Simulation summary

When BaGa2Al4 (Cmmm) is calculated with DFT-HSE06, the theoretical band gap E<sub>g</sub> is 0.00 eV.
When the (10-10) α2-trititanium aluminide surface (4.9 Å film) is calculated with DFT-HSE06, the theoretical band gap E<sub>g</sub> is 0.00 eV. When bulk Ti3Al (P63/mmc) is measured, the band gap is 0 eV (metallic, no gap).
We ran DFT-r2SCAN on the (1 0 0) HfMn<sub>2</sub>P<sub>2</sub> surface (I4/mmm) (3.8 Å film) and found that its theoretical band gap E<sub>g</sub> is 0.00 eV.
We ran DFT-PBEsol on the (11-20) PdNiF<sub>6</sub> surface (R-3) (7.4 Å film) and found that its theoretical band gap E<sub>g</sub> is 0.53 eV.
We ran HSE06+D3(BJ) on AgAuAsPO<sub>4</sub> (Pm) and found that its theoretical band gap E<sub>g</sub> is 0.86 eV.
We ran HISS on the (1 1 0) Hf<sub>3</sub>Zr<sub>2</sub>C<sub>5</sub> surface (I4/mmm) (6.9 Å film) and found that its theoretical band gap E<sub>g</sub> is 0.00 eV.
We ran DFT-HSE06 on the (1 0 0) K<sub>2</sub>SbBr<sub>5</sub> surface (C2) (11.8 Å film) and found that its theoretical band gap E<sub>g</sub> is 3.11 eV.
When ZnBi<sub>2</sub>F<sub>12</sub> (P-1) is calculated with HISS+SOC, the theoretical band gap E<sub>g</sub> is 5.20 eV.
When the (1 0 0) Pd<sub>6</sub>Au<sub>2</sub>Ag surface (C2/m) (8.4 Å film) is calculated with HSE12s, the theoretical band gap E<sub>g</sub> is 0.00 eV.
When the (100) surface of Zr4N5 (I4/m) (14.4 Å film) is calculated with DFT (LDA), the theoretical band gap E<sub>g</sub> is 0.00 eV.
We ran GW (G0W0 from r2SCAN) on BiInCs2I6 (Fm-3m, No. 225) and found that its theoretical band gap E<sub>g</sub> is 1.19 eV.
When ZrTi<sub>5</sub>Sn<sub>2</sub> (Pmm2) is calculated with vdW-DF-cx, the theoretical band gap E<sub>g</sub> is 0.00 eV.
We ran DFT-PBEsol on the (11-20) RuCo<sub>2</sub>Ag surface (P3m1) (5.3 Å film) and found that its theoretical band gap E<sub>g</sub> is 0.00 eV.
When NiS<sub>6</sub>F<sub>2</sub> (C2/m) is calculated with DFT-HSE06 (remark: not the ground state; doubtful: the k-points may have missed a band edge, or a crossing of bands), the theoretical band gap E<sub>g</sub> is 2.34 eV.
We ran DFT-r2SCAN on the (1 1 0) FeCo<sub>4</sub>Ga<sub>5</sub> surface (P4/mmm) (8.0 Å film) and found that its theoretical band gap E<sub>g</sub> is 0.00 eV.
When SnSi2N4 (Pm) is calculated with GFN1-xTB (tight binding), the theoretical band gap E<sub>g</sub> is 1.48 eV.